Computed values

Task: estimate the DFT-r2SCAN result for orthorhombic Ba₂CuO₃ [Immm, No. 71] (+3.6% biaxial strain parallel to (001)).
Answer: density of states within about 0.2 eV of the Fermi energy 0.117 states/eV per atom, strain energy Es 17.91 meV/atom and mean biaxial stress (tension positive) 4.609 GPa